1. ScBN2 (space group P3m1): DFT-PBE (remark: doubtful) lowest q = 0 optical phonon frequency ν<sub>opt</sub> (minus sign if imaginary) 30.72 cm⁻¹
2. BaSrHfPbO<sub>6</sub> (space group F-43m): DFT-PBE lowest q = 0 optical phonon frequency ν<sub>opt</sub> (minus sign if imaginary) -153.5 cm⁻¹